DFT results

Compound; Space group; System; Functional; Seebeck coefficient with 10²⁰ electrons per cm³ at 300 K, with scattering in proportion to the density of states [μV/K]; Seebeck coefficient with 10²⁰ holes per cm³ at 300 K, with scattering in proportion to the density of states [μV/K]
N2 Po1 Zr2; P21/m; temperature: 300, doping: 20; scattering in proportion to the density of states in r2SCAN with spin-orbit coupling; -145; 27